Simulation summary

NbI5/Si-terminated NbSi2(10-12) with an H precoverage of 9.8 nm⁻², periodic surface cell of 1.53 square nanometres by optB88-vdW//rev-vdW-DF2 (remark: the same calculation in rev-vdW-DF2 missed its lab check on clean surfaces; the surface itself rearranges; the layer rearranges into a higher form than its reference, and a lower one may exist) → ΔE_ads (negative for stable adsorption) -2.31 eV